Calculated properties

* α-cristobalite SiO2(101) with 4.9 single silanols per nm², band of the Si-O stretch of OH bonded to Hf and Si (one mode per cell) at the reacting site after the step O-HfCl3* + MeNH2 → O-HfCl2(NHMe)* + HCl (earlier: HfCl4 binds at O-H and loses Cl as HCl), 1.6 nm² cell: rev-vdW-DF2 (remark: not checked against measurements; the product may have lower forms) infrared intensity I_⊥ (per cell, field perpendicular to the surface plane) 61 km/mol